According to r2SCAN+rVV10, C6H13NO4 (P2/c, monoclinic) has an effective mass of electrons of 2.80 m_0.
At the r2SCAN+rVV10 level, MgZnSn2As4 (I-4) shows an effective mass of electrons of 0.06 m_0.
According to r2SCAN+rVV10, C18H10FeN6Ni (Pnnm) has an effective mass of electrons of 2.20 m_0.
At the r2SCAN+rVV10 level, K3Pm2TbTe6 (C2/m) shows an effective mass of electrons of 0.48 m_0.
According to r2SCAN+rVV10, C15H13BrO3S (P21, monoclinic) has an effective mass of electrons of 5.70 m_0.
According to r2SCAN, K2(O2)F2 (P21/c) has an effective mass of electrons of 9.10 m_0.
At the r2SCAN level, InTm3S6 (Pnnm, orthorhombic) shows an effective mass of electrons of 0.54 m_0.
At the r2SCAN level, Ru3SmBa4O12 (Cm, monoclinic) shows an effective mass of electrons of 4.10 m_0.
According to r2SCAN+rVV10, CrNiCs2S4 (Fddd, orthorhombic) has an effective mass of electrons of 4.10 m_0.
At the r2SCAN level, Nb6LuCsCl18 (P-31c, trigonal) shows an effective mass of electrons of 9.10 m_0.
According to r2SCAN, NdRbP4O12 (C2/c, monoclinic) has an effective mass of electrons of 0.53 m_0.
According to r2SCAN, Ba2Si (Pnma, orthorhombic) has an effective mass of electrons of 0.32 m_0.